According to HSE06-D3(BJ)//r2SCAN+rVV10, the etch step (*O)2Si(CH3)2 + HF(g) → (*O)SiF(CH3)2 + *OH (HF breaking the Si-O back bond) on amorphous SiO<sub>2</sub> functionalized with Si-CH<sub>3</sub> at 4.1 groups per nm² (at the Si atom initially bonded to two O (1.64, 1.65 Å) and two C (1.84, 1.85 Å), 1.65 Å bond cleaved, 1.45 nm² surface cell) (remark: may include the release of crowding strain; one patch of a glass that a learned potential made; one site of one small amorphous model) has a computed thin-slab energy gap with the products still on the surface, taking surface states into account of 7.13 eV. According to r2SCAN+rVV10, the etch step (*Si)(*SiH)2SiH + HF(g) + H2O(g) → (*SiH)2SiHF + *SiH + H2O(g) (HF breaking the Si-Si back bond, with H2O as the proton's relay) on Si(110), with one H on each top Si atom (1.25 nm² cell) (remark: its k-points omit Γ, so the gap may be too wide; the saddle covers only part of the step) has a computed band gap of the thin slab at the transition state, including surface states of 1.84 eV. At the HSE06-D3(BJ)//r2SCAN+rVV10 level, the etch step (*N)2SiF2 + HF(g) + H2O(g) → (*N)SiF3 + *NH + H2O(g) (HF breaking the Si-N back bond, with H2O as the proton's relay; once the site has reacted with 1 HF) on amorphous Si<sub>3</sub>N<sub>4</sub> surface with 4.3 F/nm² and 4.3 NH/nm² (at the Si atom initially bonded to two F (1.58, 1.58 Å) and two N (1.72, 1.74 Å), 1.72 Å bond cleaved, 1.16 nm² surface cell) (remark: its edge-sharing tetrahedra may be unusually reactive; one patch of a glass that a learned potential made; one site of one small amorphous model; the surface is metastable, as it has a lower form) shows a computed HOMO–LUMO gap of the thin slab after the step (including surface states, any gaseous product removed) of 5.07 eV, a vacuum-aligned highest occupied level of the product slab, free of gaseous products of -6.73 eV and a vacuum-referenced energy of the slab's lowest unoccupied state after reaction and desorption of any volatile product of -1.66 eV.